Relaxed structures from a DFT study of As on Al's site at the Al core of the 90° Shockley partial in AlAs (F-43m)

They can include metastable forms and reference structures, such as a clean host or a free molecule. Learned potentials proposed many of the starting structures, and made any amorphous part.

The defect in the dipole's cell (Al287As289, charge +3, net moment 1 μB), relaxed in r2SCAN:
576
Lattice="19.6482 -19.728 0.0167 22.0094 19.728 -0.0284 0 0 16.0645" pbc="T T T"
Al 22.727 -16.02 0.015
As 15.682 -13.561 0.009
As 22.63 -13.56 0.008
Al 18.007 -12.736 0.009
As 10.989 -10.275 0.021
As 17.978 -10.268 0.005
Al 20.302 -9.455 0.003
As 20.343 -6.989 0.001
As 27.229 -6.999 0
Al 22.663 -6.163 -0.001
Al 29.539 -6.215 0.021
Al 8.607 -6.143 0.014
As 8.509 -3.679 0.015
As 29.606 -3.749 0.016
Al 3.811 -2.868 0.011
Al 1.102 0.418 0.015
Al 7.944 0.417 0.049
As 35.478 2.829 0.009
As 21.211 2.88 -0.008
As 14.399 3.018 0.001
Al 16.751 3.746 0.003
Al 23.546 3.721 -0.009
Al 37.803 3.704 -0.014
As 30.653 6.112 0.038
As 16.738 6.181 0.006
As 23.642 6.176 -0.003
Al 19.053 6.997 -0.001
Al 25.974 6.99 0.004
Al 32.991 6.961 0.003
As 12.157 9.428 -0.01
As 19.063 9.445 0.006
As 26.003 9.452 0
Al 14.46 10.224 0.028
Al 21.369 10.28 -0.004
Al 28.33 10.273 0.011
As 21.324 12.738 -0.009
As 28.299 12.741 -0.006
Al 16.724 13.484 -0.003
Al 23.631 13.564 -0.012
As 23.513 16.023 -0.024
Al 18.888 16.829 -0.023
As 3.444 -0.42 0.077
Al 30.64 3.63 0.098
As 14.433 12.665 0.074
Al 31.924 -3.021 0.23
As 13.946 0.622 0.204
As 32.48 -0.613 0.744
Al 11.434 0.619 1.479
As 34.782 -0.619 1.749
As 12.238 -3.604 1.853
As 28.849 -0.476 1.94
Al 24.385 0.431 1.933
As 10.975 2.964 1.907
As 16.982 -16.845 2.014
Al 19.292 -16.014 2.02
As 19.174 -13.556 2.016
As 26.061 -13.523 1.992
Al 14.48 -12.771 2.019
Al 21.483 -12.736 2.015
As 14.477 -10.285 2.012
As 21.451 -10.276 2.01
As 28.336 -10.27 1.996
Al 16.812 -9.458 2.016
Al 30.649 -9.518 2.009
Al 9.827 -9.418 2.033
Al 23.756 -9.447 2.01
As 30.644 -7.088 2.015
As 16.859 -6.98 2.018
As 23.789 -6.99 2.007
As 9.835 -6.92 2.019
Al 19.2 -6.172 2.011
Al 26.099 -6.184 2.005
Al 12.184 -6.104 1.95
As 5.031 -3.674 2.026
As 19.337 -3.703 2.014
As 26.197 -3.722 1.998
Al 35.153 -3.05 2.017
Al 14.655 -2.86 1.955
Al 21.682 -2.864 2
Al 28.505 -2.934 2.015
As 15.256 -0.39 2.019
As 22.028 -0.413 1.985
Al 39.328 0.431 1.972
Al 17.587 0.455 1.992
As 4.227 2.869 2.001
As 17.792 2.891 2.021
As 24.7 2.878 1.991
Al 34.202 3.581 2.02
Al 20.11 3.724 2.007
Al 27.07 3.682 2.002
Al 6.478 3.763 1.968
Al 13.237 3.819 2.028
As 27.144 6.149 2.008
As 34.151 6.078 2.002
As 13.302 6.236 1.995
As 20.185 6.174 2.008
Al 8.699 7.025 1.957
Al 15.615 6.999 2.019
Al 22.5 7.008 2.006
Al 29.49 6.956 2.049
As 15.616 9.433 2.03
As 29.514 9.443 2.02
As 22.526 9.466 2.006
Al 17.914 10.257 2.015
Al 24.845 10.29 2.006
As 17.871 12.707 2.015
As 24.812 12.754 1.999
Al 20.162 13.549 2.001
Al 27.132 13.588 2.003
As 20.042 16.006 1.986
Al 22.328 16.849 1.984
As 22.003 19.305 1.991
Al 32.936 -6.307 2.123
Al 7.348 -2.803 2.056
Al 4.643 0.426 2.057
As 7.038 -0.349 2.177
As 31.768 2.78 2.154
As 32.893 -3.872 2.266
Al 31.081 0.41 2.476
As 11.836 -0.421 3.676
Al 11.173 -2.817 3.923
As 38.121 -0.425 3.919
Al 27.706 0.415 3.897
Al 35.742 0.415 3.886
As 20.448 -16.851 4.026
Al 22.744 -16.021 4.03
As 15.68 -13.568 4.022
As 22.629 -13.567 4.023
Al 18.004 -12.741 4.023
Al 24.921 -12.736 4.017
As 10.993 -10.281 4.033
As 17.98 -10.275 4.02
As 24.884 -10.288 4.016
Al 20.302 -9.458 4.018
Al 27.184 -9.49 4.008
Al 13.318 -9.418 4.012
As 27.185 -7.053 4.014
As 20.344 -6.994 4.016
As 13.339 -6.919 3.989
Al 29.501 -6.34 4.023
Al 22.662 -6.165 4.013
Al 15.691 -6.122 4.009
Al 8.68 -6.031 4.032
As 29.492 -3.921 4.007
As 36.287 -3.774 4.047
As 22.788 -3.704 4.009
As 15.794 -3.625 4.011
As 8.707 -3.504 4.033
Al 3.796 -2.873 4.026
Al 18.195 -2.864 4.013
Al 25.109 -2.879 4.004
As 3.473 -0.418 4.033
As 25.401 -0.423 3.977
Al 1.138 0.425 4.005
Al 20.916 0.428 4.01
Al 14.085 0.453 4.04
As 28.217 2.838 4.032
As 14.348 2.893 3.987
As 21.213 2.877 4.014
As 35.456 2.857 4.008
As 7.564 3.006 3.997
Al 16.652 3.72 4.02
Al 23.551 3.715 4.003
Al 37.799 3.698 3.987
Al 9.842 3.807 3.97
As 9.858 6.238 3.952
As 16.732 6.163 4.023
As 23.651 6.176 4.009
Al 12.153 7.025 4.007
Al 19.042 6.988 4.017
Al 25.984 7.001 4.013
Al 32.994 6.952 4.017
As 19.06 9.437 4.018
As 12.154 9.453 4.012
As 26.024 9.473 4.011
Al 14.468 10.213 4.047
Al 21.364 10.276 4.014
Al 28.355 10.312 4.02
As 21.321 12.733 4.009
As 28.359 12.803 4.006
Al 16.726 13.499 4.031
Al 23.627 13.56 4.005
As 23.504 16.018 3.993
Al 18.885 16.85 3.985
As 18.546 -0.415 4.051
As 30.65 6.107 4.081
As 14.451 12.643 4.089
Al 30.628 3.624 4.15
Al 31.703 -3.046 4.269
Al 8.035 0.609 4.27
As 31.188 -0.627 4.804
Al 10.371 0.638 5.348
As 28.876 -0.623 5.778
As 34.81 -0.483 5.925
Al 39.306 0.421 5.936
As 10.983 2.95 5.932
As 16.962 -16.853 6.024
Al 19.281 -16.023 6.032
As 19.165 -13.562 6.034
As 26.065 -13.521 6.037
Al 14.515 -12.729 6.03
Al 21.477 -12.743 6.032
As 14.493 -10.254 6.018
As 21.443 -10.283 6.029
As 28.341 -10.273 6.015
Al 23.748 -9.458 6.022
Al 30.649 -9.5 6.042
Al 9.829 -9.418 6.041
Al 16.822 -9.436 6.021
As 16.86 -6.962 6.011
As 23.774 -7.004 6.024
As 9.84 -6.92 6.036
Al 19.202 -6.164 6.02
Al 26.085 -6.215 6.024
Al 12.184 -6.09 6.016
As 26.157 -3.763 6.021
As 5.014 -3.702 6.024
As 19.334 -3.701 6.016
As 12.245 -3.589 6.014
Al 28.469 -3.043 6.005
Al 21.679 -2.866 6.016
Al 35.129 -2.947 6.036
Al 7.324 -2.822 6.031
As 22.016 -0.416 6.017
Al 24.348 0.442 5.999
As 4.225 2.876 6.028
As 17.749 2.871 6.025
As 24.681 2.887 6.018
Al 20.076 3.708 6.018
Al 27.038 3.704 6.017
Al 6.486 3.765 6.031
Al 13.249 3.77 5.978
As 13.296 6.202 6.003
As 20.177 6.162 6.022
As 27.134 6.167 6.027
As 34.199 6.158 6.025
Al 8.711 7.016 5.978
Al 15.602 6.991 6.031
Al 22.495 6.996 6.018
As 22.523 9.455 6.02
As 29.511 9.46 6.035
Al 17.916 10.246 6.027
Al 24.842 10.278 6.019
As 17.881 12.692 6.027
As 24.806 12.741 6.011
Al 20.164 13.556 6.015
Al 27.124 13.568 6.01
As 20.043 16.017 5.997
Al 22.332 16.858 5.999
As 22.014 19.316 5.975
As 30.644 -7.066 6.05
Al 32.946 -6.298 6.109
Al 14.65 -2.831 6.057
As 6.802 -0.412 6.132
As 15.006 -0.374 6.142
Al 4.505 0.421 6.08
Al 17.404 0.432 6.061
Al 34.28 3.693 6.051
Al 29.478 6.979 6.065
As 15.614 9.428 6.052
As 32.911 -3.861 6.196
As 31.947 2.832 6.173
Al 32.598 0.453 6.489
As 10.36 -0.393 7.678
Al 10.855 -2.818 7.941
As 25.55 -0.418 7.948
Al 27.941 0.419 7.911
Al 35.967 0.396 7.886
Al 9.87 3.793 7.938
As 20.438 -16.852 8.041
Al 22.733 -16.019 8.046
As 15.682 -13.558 8.042
As 22.633 -13.559 8.039
Al 18.005 -12.729 8.042
Al 24.918 -12.696 8.031
As 17.974 -10.259 8.037
As 24.899 -10.25 8.031
Al 27.208 -9.454 8.024
Al 13.323 -9.441 8.03
Al 20.299 -9.45 8.036
As 13.364 -6.961 8.006
As 20.337 -6.984 8.034
As 27.231 -7.002 8.032
Al 15.711 -6.158 8.03
Al 22.659 -6.161 8.032
Al 8.616 -6.132 8.046
As 29.608 -3.753 8.049
As 36.281 -3.796 8.024
As 8.532 -3.663 8.047
As 15.843 -3.69 8.028
As 22.789 -3.696 8.028
Al 3.817 -2.866 8.043
Al 18.21 -2.877 8.029
Al 25.116 -2.865 8.021
As 18.565 -0.43 8.024
As 38.272 -0.435 7.975
Al 1.107 0.42 8.045
Al 20.898 0.429 8.013
As 35.479 2.83 8.041
As 7.634 2.889 8.016
As 21.199 2.877 8.026
As 28.245 2.858 8.003
As 14.362 3.03 8.021
Al 23.535 3.719 8.024
Al 37.804 3.706 8.018
Al 16.686 3.76 8.03
As 9.858 6.223 7.982
As 16.747 6.195 8.037
As 23.64 6.175 8.03
Al 12.158 7.003 8.012
Al 19.053 7.005 8.031
Al 25.973 6.991 8.036
Al 32.991 6.963 8.035
As 12.159 9.432 8.023
As 19.068 9.453 8.038
As 26.005 9.455 8.032
Al 21.372 10.285 8.028
Al 28.332 10.278 8.043
As 21.327 12.742 8.024
As 28.306 12.748 8.026
Al 16.725 13.486 8.029
Al 23.635 13.567 8.02
As 23.518 16.026 8.008
Al 18.888 16.83 8.009
As 10.989 -10.273 8.053
Al 29.542 -6.22 8.054
As 3.452 -0.418 8.105
Al 7.99 0.434 8.084
Al 30.64 3.63 8.13
As 30.653 6.113 8.07
Al 14.462 10.227 8.061
As 14.433 12.668 8.106
Al 14.064 0.639 8.201
Al 31.925 -3.022 8.263
As 32.48 -0.614 8.776
Al 11.516 0.641 9.553
As 34.782 -0.619 9.781
As 12.247 -3.604 9.898
As 16.983 -16.844 10.045
Al 19.293 -16.012 10.049
As 19.174 -13.554 10.046
As 26.065 -13.521 10.024
Al 21.484 -12.735 10.045
As 14.476 -10.281 10.044
As 21.451 -10.275 10.04
As 28.339 -10.272 10.029
Al 30.653 -9.523 10.046
Al 23.757 -9.448 10.041
As 30.646 -7.092 10.05
As 23.789 -6.991 10.037
Al 19.194 -6.165 10.045
Al 26.099 -6.186 10.035
Al 12.184 -6.097 9.986
As 19.326 -3.697 10.048
As 26.197 -3.724 10.029
Al 35.153 -3.05 10.05
Al 14.666 -2.851 10.012
Al 21.673 -2.863 10.033
Al 28.505 -2.936 10.046
As 28.85 -0.477 9.97
As 22.013 -0.412 10.014
Al 17.508 0.431 10.036
Al 24.374 0.43 9.963
Al 39.328 0.432 10.002
As 4.23 2.87 10.032
As 17.762 2.877 10.035
As 24.697 2.878 10.021
As 10.962 2.977 9.963
Al 20.081 3.716 10.033
Al 27.068 3.681 10.032
Al 6.481 3.766 10
Al 13.231 3.829 10.026
As 27.143 6.149 10.04
As 34.151 6.079 10.034
As 13.298 6.246 10.041
As 20.18 6.168 10.038
Al 8.706 7.022 9.988
Al 15.611 7.003 10.045
Al 22.496 7.005 10.038
As 22.525 9.464 10.038
Al 17.915 10.26 10.046
Al 24.844 10.291 10.038
As 17.872 12.709 10.047
As 24.814 12.755 10.031
Al 20.162 13.55 10.033
Al 27.134 13.59 10.035
As 20.043 16.007 10.018
Al 22.329 16.85 10.014
As 22.002 19.305 10.018
Al 14.48 -12.768 10.051
Al 9.826 -9.416 10.065
Al 16.809 -9.447 10.05
As 16.85 -6.967 10.055
As 9.836 -6.919 10.053
As 5.038 -3.671 10.058
Al 7.357 -2.799 10.085
As 15.189 -0.423 10.1
Al 4.654 0.428 10.083
Al 34.202 3.582 10.052
Al 29.489 6.956 10.081
As 15.616 9.437 10.064
As 29.514 9.443 10.052
Al 32.936 -6.307 10.157
As 7.056 -0.344 10.2
As 31.769 2.78 10.185
As 32.893 -3.873 10.299
Al 31.082 0.41 10.507
As 11.804 -0.425 11.769
Al 27.706 0.415 11.926
Al 35.742 0.415 11.918
Al 24.921 -12.737 12.047
As 17.98 -10.275 12.05
As 24.884 -10.288 12.047
Al 20.302 -9.459 12.049
Al 27.184 -9.49 12.039
Al 13.317 -9.419 12.046
As 27.185 -7.053 12.045
As 20.344 -6.995 12.045
As 13.337 -6.921 12.026
Al 22.662 -6.166 12.044
As 29.492 -3.922 12.038
As 22.788 -3.705 12.037
Al 25.109 -2.88 12.033
Al 11.165 -2.818 11.959
As 25.401 -0.424 12.002
As 38.122 -0.425 11.95
Al 1.137 0.424 12.032
Al 20.912 0.429 12.044
As 14.338 2.889 12.005
As 21.21 2.877 12.036
As 35.456 2.857 12.04
As 7.555 3.012 12.036
Al 16.644 3.716 12.033
Al 23.549 3.715 12.031
Al 37.799 3.698 12.018
Al 9.834 3.813 12.002
As 9.855 6.243 11.995
As 23.65 6.176 12.041
Al 12.153 7.018 12.049
Al 19.039 6.986 12.044
Al 25.983 7 12.044
Al 32.993 6.952 12.049
As 19.059 9.435 12.049
As 26.023 9.472 12.043
Al 21.363 10.275 12.045
As 21.32 12.732 12.04
As 28.357 12.801 12.039
Al 23.626 13.559 12.036
As 23.503 16.017 12.024
Al 18.885 16.85 12.017
As 20.447 -16.851 12.056
Al 22.743 -16.022 12.061
As 15.68 -13.568 12.053
As 22.629 -13.567 12.053
Al 18.005 -12.741 12.053
As 10.992 -10.282 12.065
Al 29.501 -6.34 12.055
Al 15.689 -6.125 12.063
Al 8.677 -6.033 12.064
As 36.287 -3.775 12.08
As 15.787 -3.628 12.075
As 8.702 -3.508 12.07
Al 3.795 -2.873 12.055
Al 18.187 -2.864 12.054
As 3.47 -0.418 12.053
As 18.537 -0.414 12.082
Al 14.051 0.452 12.081
As 28.217 2.837 12.062
As 30.65 6.106 12.112
As 16.729 6.16 12.05
As 12.155 9.448 12.056
Al 14.468 10.211 12.08
Al 28.354 10.311 12.052
As 14.451 12.642 12.124
Al 16.726 13.499 12.064
Al 30.628 3.624 12.181
Al 31.703 -3.046 12.301
Al 8.018 0.614 12.306
As 31.188 -0.627 12.835
Al 10.337 0.629 13.407
As 28.876 -0.622 13.808
As 14.493 -10.258 14.05
As 28.337 -10.269 14.05
As 16.868 -6.975 14.049
As 19.342 -3.706 14.045
Al 28.469 -3.042 14.035
Al 21.687 -2.868 14.047
As 34.811 -0.484 13.958
As 22.029 -0.418 14.041
Al 24.358 0.442 14.026
Al 39.307 0.42 13.967
As 10.967 2.941 13.972
As 17.768 2.886 14.041
As 24.683 2.887 14.046
Al 13.232 3.739 13.985
Al 20.099 3.715 14.045
Al 27.04 3.704 14.047
Al 8.702 7.021 14.012
Al 22.497 6.998 14.049
As 24.802 12.738 14.043
Al 20.163 13.554 14.046
Al 27.119 13.563 14.042
As 20.042 16.015 14.028
Al 22.33 16.856 14.03
As 22.015 19.315 14.005
As 16.962 -16.854 14.056
Al 19.28 -16.025 14.062
As 19.165 -13.565 14.063
As 26.059 -13.52 14.072
Al 14.515 -12.732 14.062
Al 21.476 -12.745 14.062
As 21.443 -10.285 14.059
Al 23.748 -9.459 14.053
Al 30.646 -9.498 14.076
Al 9.828 -9.423 14.073
Al 16.825 -9.446 14.056
As 30.643 -7.064 14.084
As 23.775 -7.005 14.054
As 9.835 -6.925 14.069
Al 32.945 -6.299 14.142
Al 19.207 -6.17 14.053
Al 26.085 -6.214 14.055
Al 12.179 -6.102 14.053
As 26.158 -3.763 14.051
As 5.004 -3.707 14.056
As 12.223 -3.599 14.057
Al 14.62 -2.862 14.123
Al 35.129 -2.947 14.068
Al 7.309 -2.826 14.061
Al 4.484 0.416 14.108
Al 17.466 0.457 14.113
As 4.217 2.874 14.062
Al 34.28 3.692 14.082
Al 6.476 3.764 14.067
As 13.301 6.175 14.053
As 20.178 6.166 14.052
As 27.134 6.166 14.058
As 34.199 6.157 14.056
Al 15.603 6.982 14.058
Al 29.478 6.977 14.096
As 15.612 9.42 14.086
As 22.521 9.455 14.052
As 29.509 9.457 14.067
Al 17.914 10.241 14.059
Al 24.841 10.277 14.051
As 17.88 12.688 14.06
As 32.911 -3.861 14.229
As 6.771 -0.418 14.154
As 15.039 -0.361 14.215
As 31.947 2.831 14.205
Al 32.598 0.453 14.52
As 10.278 -0.416 15.711
Al 27.945 0.42 15.943
Al 35.968 0.395 15.918
As 13.366 -6.968 16.038
Al 10.822 -2.829 15.974
As 25.556 -0.418 15.979
As 38.274 -0.435 16.008
Al 20.935 0.431 16.042
As 7.627 2.882 16.049
As 28.246 2.859 16.035
Al 9.857 3.797 15.964
As 9.849 6.225 16.016
Al 12.15 6.999 16.043
As 20.434 -16.854 16.074
Al 24.913 -12.696 16.065
As 24.896 -10.249 16.064
Al 27.203 -9.45 16.057
Al 13.324 -9.449 16.063
Al 15.715 -6.175 16.063
As 36.281 -3.798 16.056
As 15.855 -3.702 16.062
As 22.795 -3.697 16.059
Al 18.228 -2.886 16.06
Al 25.121 -2.864 16.053
As 18.61 -0.438 16.054
